When a surface Ti atom (bonded to 3 O, and to N of the adsorbate; 0.6 Å above the adsorbate-free surface's top heavy atom) beside intact adsorbed NH2 on TiN(111), with a full layer of O in the places of the next N, and H on one O in three (coverage 1.08 per nm²) is calculated with RPBE ΔSCF on r2SCAN+rVV10 geometries (remark: its lab check passed, but had no case like this; an idealized termination; its calibration, in a metal, may not carry over; at best metastable, as a reacted form is lower; a bond of the surface opens), the core-level Ti 2p3/2 binding energy (from the Fermi level, calibrated to one measured line) is 455.79 eV. When a Ti atom (bonded to 1 C at 1.99 Å and 5 N at 2.09 to 2.32 Å; bonded to the added C; 2.0 Å into the electrode from the electrode's outer plane) at interstitial C (in the electrode's outer plane) in a stack of metal-insulator-metal stack (amorphous HfO2, TiN(001) electrodes, O excess of 5.2 atoms/nm²) is calculated with LAK ΔSCF on r2SCAN geometries (remark: atoms' shifts narrowly missed their lab check; one small model of the interface; the stack has a lower, rebuilt form; includes a wider rearrangement of the stack; atoms move off their sites), the core-level Ti 2p3/2 binding energy (from the Fermi level, calibrated to one measured line) is 454.97 eV and the core-level Ti 2p binding-energy shift (relative to the mean line inside the electrode without the defect) is 0.04 eV. When a surface Ti atom (bonded to H and 7 Si, and to Si of the adsorbate; 0.1 Å above the adsorbate-free surface's top heavy atom) beside intact adsorbed SiH4 on bare C54-TiSi2(001) (coverage 0.64 per nm²) is calculated with r2SCAN ΔSCF on r2SCAN+rVV10 geometries (remark: its lab check passed, but had no case like this; the thin slab distorts; the surface is metastable, as it has a lower form; its calibration, in a metal, may not carry over), the core-level Ti 2p3/2 binding energy (from the Fermi level, calibrated to one measured line) is 453.89 eV. When a Ti atom (bonded to 1 O at 1.85 Å and 5 N at 2.12 to 2.25 Å; in the electrode's outer plane against the amorphous SiO2) in a stack of TiN(001)/a-HfO2/a-SiO2/TiN(001) with 1.7 nm⁻² of excess O is calculated with LAK ΔSCF on r2SCAN geometries (remark: atoms' shifts narrowly missed their lab check; one small model of the interface), the core-level Ti 2p3/2 binding energy (from the Fermi level, calibrated to one measured line) is 455.92 eV and the core-level Ti 2p binding-energy shift (relative to the mean line inside the electrode) is 0.92 eV. We ran r2SCAN ΔSCF on r2SCAN+rVV10 geometries on a Ti atom (bonded to 4 O) of gaseous tetrakis(tert-butoxo)titanium (Ti(OtBu)4) (in the isolated-molecule limit) (remark: its calibration, in a metal, may not carry over; less sure for a transition metal in a compound) and found that its core-level Ti 2p3/2 binding energy (from the vacuum level, calibrated to one measured line) is 462.15 eV. When a surface Ti atom (bonded to 5 O and Cl; 2.5 Å below the surface's top heavy atom; one of 7 alike) of chlorinated rutile TiO2(110), with 2.6 terminal Cl and 2.6 bridging Cl per nm² is calculated with r2SCAN ΔSCF on r2SCAN+rVV10 geometries (remark: its lab check passed, but had no case like this; its calibration, in a metal, may not carry over; less sure for a transition metal in a compound), the core-level Ti 2p3/2 binding energy (from the vacuum level, calibrated to one measured line) is 464.18 eV. We ran PBEsol ΔSCF on r2SCAN geometries on a Ti atom (bonded to 2 O at 1.91 to 1.95 Å and 5 N at 2.07 to 2.59 Å; 0.4 Å outside the electrode's outer plane) in a stack of monoclinic ZrO2(010) slab contacted on both sides by TiN(001), with a surplus of 5.5 O atoms nm⁻² (remark: atoms' shifts narrowly missed their lab check; one small model of the interface) and found that its core-level Ti 2p3/2 binding energy (from the Fermi level, calibrated to one measured line) is 456.69 eV, its core-level Ti 2p binding-energy shift (relative to the mean line inside the electrode) is 1.20 eV, its initial-state part of the Ti 2p shift (relative to the mean line inside the electrode) is 1.10 eV and its final-state (screening) part of the Ti 2p shift (relative to the mean line inside the electrode) is 0.10 eV. We ran r2SCAN ΔSCF on r2SCAN+rVV10 geometries on a Ti atom (in C4H14N3Ti; bonded to 3 N, and to N of the surface) of the adsorbed product of the step N-Ti(NMe2)3* + NH3 → N-Ti(NH2)(NMe2)2* + HNMe2 (earlier: Ti(NMe2)4 binds at N-H and loses NMe2 as HNMe2) on β-Si3N4(0001) (6.0 NH2/nm², 6.0 NH/nm²) (areal coverage of 0.67 per square nanometer) (remark: its lab check passed, but had no case like this; its calibration, in a metal, may not carry over; the product may have lower forms; less sure, as electrons probably drifted into a level that the hole pulls down; less sure for a transition metal in a compound) and found that its core-level Ti 2p3/2 binding energy (from the vacuum level of the adsorbate-free surface, calibrated to one measured line) is 460.02 eV. When a Ti atom (bonded to 4 N, and to 2 Si of the surface) of intact adsorbed Ti(NMe2)4 on bare Si(100), with buckled dimers (p(2×2)) (coverage 0.85 per nm²) is calculated with PBEsol ΔSCF on r2SCAN+rVV10 geometries (remark: its lab check passed, but had no case like this; partly dissociated, with a bond stretched by over 18%; its calibration, in a metal, may not carry over; less sure, as electrons probably drifted into a level that the hole pulls down; less sure for a transition metal in a compound), the core-level Ti 2p3/2 binding energy (from the vacuum level of the adsorbate-free surface, calibrated to one measured line) is 460.33 eV. We ran r2SCAN ΔSCF on a Ti atom (bonded to 2 C at 2.02 Å, 1 O at 2.05 Å and 2 Al at 2.83 to 2.91 Å; bonded to the added O; 2.2 Å into the electrode from the electrode's outer plane) at interstitial O (4.1 Å into the electrode from the electrode's outer plane) in a stack of monoclinic HfO2(001) slab confined between the (001) faces of two Ti3AlC electrodes (remark: atoms' shifts narrowly missed their lab check; one small model of the interface; the stack's own moments are left out) and found that its core-level Ti 2p3/2 binding energy (from the Fermi level, calibrated to one measured line) is 454.30 eV and its core-level Ti 2p binding-energy shift (relative to the mean line inside the electrode without the defect) is 0.12 eV.